DFT results

| Formula | Symmetry | System | Method | Remark | Result |
|---|---|---|---|---|---|
| rutile tin dioxide | P4₂/mnm | calculated at 600 K | r2SCAN | - | phononic part of the thermal conductivity 20 W m⁻¹ K⁻¹; lattice contribution to thermal conductivity in the isotopically pure limit 21 W m⁻¹ K⁻¹; lattice thermal conductivity κL for 100 nm grains 13 W m⁻¹ K⁻¹; lattice thermal diffusivity 6.4 mm²/s; constant-volume volumetric heat capacity ρc_v 3.14 MJ/(m³ K); heat-capacity-weighted anharmonic linewidth-to-frequency ratio in percent 1.7 |
| Mg₂ScCr₃Se₈ | R-3m | calculated at 600 K | r2SCAN | - | phononic part of the thermal conductivity 4.4 W m⁻¹ K⁻¹; lattice contribution to thermal conductivity in the isotopically pure limit 4.5 W m⁻¹ K⁻¹; lattice thermal conductivity κL for 100 nm grains 2.7 W m⁻¹ K⁻¹; lattice thermal diffusivity 2.5 mm²/s; constant-volume volumetric heat capacity ρc_v 1.79 MJ/(m³ K); heat-capacity-weighted anharmonic linewidth-to-frequency ratio in percent 1.8 |
| CuNiV₄O₁₂ | C2 | calculated at 300 K | r2SCAN+U | - | κph ∥ a 2.1 W m⁻¹ K⁻¹; lattice thermal conductivity along [010] 2.2 W m⁻¹ K⁻¹; LTC along the c-axis 2.8 W m⁻¹ K⁻¹ |
| Pb₂BiAuTe₂S₃ | Pmmn | calculated at 300 K | r2SCAN+rVV10 | metallic, and in good metals electrons carry most of the heat; the lattice part leaves out scattering by electrons, so may be too high | κph ∥ a 1.9 W m⁻¹ K⁻¹; lattice thermal conductivity along [010] 1.2 W m⁻¹ K⁻¹; LTC along the c-axis 0.39 W m⁻¹ K⁻¹ |